| compound | system | theory | shortest Ni–Al bond length [Å] | length of the longest nickel–aluminum bond [Å] | shortest Ni–Ni bond length [Å] | maximum Ni–Ni bond length [Å] | Ni–N bond length to the adsorbate [Å] |
|---|---|---|---|---|---|---|---|
| bare NiAl (110) substrate | surface Ni atom (bonded to 6 Al and 3 Ni, and to N of the adsorbate; 0.1 Å below the adsorbate-free surface's top heavy atom; one of 2 alike) beside intact adsorbed NO, coverage 1.08 × 10¹⁴ cm⁻² | r2SCAN+rVV10 | 2.30 | 2.79 | 2.54 | 2.84 | 1.88 |